Formula & Symmetry & Case & Functional & Result \\
\hline
Zr$_2$VC$_3$ (zirconium vanadium carbide) & No. 139 & - & PET-OMat-S (machine-learned potential) & lowest optical phonon frequency at Γ (imaginary shown as negative) 154.8 cm⁻¹ \\
Zr$_3$PtSe$_8$ (zirconium platinum selenide) & No. 164 & at 6 GPa & rVV10 & lowest optical phonon frequency at Γ (imaginary shown as negative) 29.30 cm⁻¹ \\
cuprite (Cu$_2$O) & - & [110] axis strained uniaxially by +3% & r²SCAN & lowest optical phonon frequency at Γ (imaginary shown as negative) 70.39 cm⁻¹ \\
FeSi-type RuSi & No. 198 & [001] axis strained uniaxially by -3% & r²SCAN & lowest optical phonon frequency at Γ (imaginary shown as negative) 165.6 cm⁻¹ \\
Sr$_2$AlAsO$_6$ & No. 225 & - & GGA-PBEsol & lowest optical phonon frequency at Γ (imaginary shown as negative) 91.86 cm⁻¹; average electronic part of the relative permittivity 4.175; orientationally averaged refractive index in the long-wavelength limit 2.043; birefringence n$_∥$ − n$_⊥$ relative to the optic axis 0.000 \\
CuNb2S5O & P1 & +4.5% uniaxial strain along [010], other dimensions held & PET-OMAD-S (machine-learned potential) & lowest optical phonon frequency at Γ (imaginary shown as negative) 89.54 cm⁻¹ \\
SiC & No. 12 & [100] axis strained uniaxially by -1.2% & PET-OMat-S (machine-learned potential) & lowest optical phonon frequency at Γ (imaginary shown as negative) 214.8 cm⁻¹ \\
Pb$_4$SnS$_3$Se$_2$ & No. 44 & - & PET-OMAD-S (machine-learned potential) & lowest optical phonon frequency at Γ (imaginary shown as negative) -88.45 cm⁻¹ \\
Fr$_2$NaBiH$_2$F$_4$ & No. 139 & - & PET-MAD-S 1.6 (machine-learned potential) & lowest optical phonon frequency at Γ (imaginary shown as negative) 70.17 cm⁻¹ \\
YTiF$_6$ (yttrium titanium fluoride) & No. 225 & - & PET-OMat-S (machine-learned potential) & lowest optical phonon frequency at Γ (imaginary shown as negative) 41.67 cm⁻¹ \\
KAuSe$_2$ (potassium gold selenide) & No. 127 & (100) plane strained biaxially by -3%, remaining dimensions unchanged & GGA-PBEsol & lowest optical phonon frequency at Γ (imaginary shown as negative) 25.53 cm⁻¹ \\
Zn2SnSiAs4 & I-42m & - & MACE-MPA-0 (machine-learned potential) & lowest optical phonon frequency at Γ (imaginary shown as negative) 72.57 cm⁻¹ \\
Ta-Au-Al compound TaAu$_3$Al$_2$ & No. 123 & - & GGA-PBEsol & lowest optical phonon frequency at Γ (imaginary shown as negative) 36.93 cm⁻¹; ab-plane electron-phonon resistivity at 300 K 16.64 μΩ cm; c-axis ρ$_e$-ph at 300 K 23.47 μΩ cm; electron mean free path (EMFP) at 300 K 7.433 nm \\
MgSiO$_3$ ilmenite & - & under +4.5% shear between [11$\bar{2}$0] and [0001] & r²SCAN & lowest optical phonon frequency at Γ (imaginary shown as negative) 280.4 cm⁻¹ \\
Y-Mn-Ga compound Y$_2$Mn$_2$Ga & No. 65 & - & HSEsol & lowest optical phonon frequency at Γ (imaginary shown as negative) -109.4 cm⁻¹ \\
Ti$_2$MoSb (titanium molybdenum antimonide) & No. 123 & - & optB88-vdW & lowest optical phonon frequency at Γ (imaginary shown as negative) 116.5 cm⁻¹ \\
PdNi$_2$InSb (palladium nickel indium antimonide) & No. 156 & at 10 GPa & r²SCAN & lowest optical phonon frequency at Γ (imaginary shown as negative) 96.32 cm⁻¹ \\
Mg$_2$Cd$_2$Se$_3$Te & No. 8 & - & GGA-PBEsol & lowest optical phonon frequency at Γ (imaginary shown as negative) 42.74 cm⁻¹ \\
K-Cd-Sn-Bi compound K$_2$CdSnBi$_2$ & No. 156 & - & GGA-PBEsol & lowest optical phonon frequency at Γ (imaginary shown as negative) 17.31 cm⁻¹ \\
Hf-Pt-Au compound HfPt$_2$Au & No. 123 & - & MACE-MPA-0 (machine-learned potential) & lowest optical phonon frequency at Γ (imaginary shown as negative) 85.89 cm⁻¹ \\
Hf-Cd compound Hf$_5$Cd & No. 123 & [100] axis strained uniaxially by +1% & SevenNet-l3i5 (machine-learned potential) & lowest optical phonon frequency at Γ (imaginary shown as negative) 39.15 cm⁻¹ \\
In$_4$AsSb$_3$ & No. 25 & -2% equibiaxial strain in (001) & PET-OMat-S (machine-learned potential) & lowest optical phonon frequency at Γ (imaginary shown as negative) 33.88 cm⁻¹ \\
SnPS3 & R-3 & - & r²SCAN+rVV10 & lowest optical phonon frequency at Γ (imaginary shown as negative) 48.33 cm⁻¹ \\
RbNbS$_2$ (rubidium niobium sulfide) & No. 187 & - & MACE-MPA-0+D3(BJ) (machine-learned potential) & lowest optical phonon frequency at Γ (imaginary shown as negative) 76.13 cm⁻¹ \\
Cd$_4$ZnSeTe$_4$ & No. 119 & -2.25% equibiaxial strain in (001) & HSE & lowest optical phonon frequency at Γ (imaginary shown as negative) 30.18 cm⁻¹ \\
Sr3SSe2 & P-3m1 & +1% uniaxial strain along [1-100], other dimensions held & r²SCAN & lowest optical phonon frequency at Γ (imaginary shown as negative) 77.54 cm⁻¹ \\
GaBAsSb & No. 156 & - & PET-MAD-S 1.6 (machine-learned potential) & lowest optical phonon frequency at Γ (imaginary shown as negative) 35.02 cm⁻¹ \\
BiGaO$_2$S & No. 99 & - & DFT-LDA & lowest optical phonon frequency at Γ (imaginary shown as negative) 116.6 cm⁻¹ \\
Mo3Pb & Pm-3n & - & HSE & lowest optical phonon frequency at Γ (imaginary shown as negative) 74.47 cm⁻¹ \\
Mn3FeNi2 & P4/mmm & +3% biaxial strain in the (110) plane, other dimensions held & GGA-PBEsol & lowest optical phonon frequency at Γ (imaginary shown as negative) 127.2 cm⁻¹ \\
Ti-Pt-Al compound TiPt$_2$Al & No. 225 & - & EAM (force field) & lowest optical phonon frequency at Γ (imaginary shown as negative) 93.01 cm⁻¹ \\
Ge$_3$Si$_{11}$ & No. 160 & [1$\bar{1}$00] axis strained uniaxially by +0.8% & HSE & lowest optical phonon frequency at Γ (imaginary shown as negative) 56.03 cm⁻¹ \\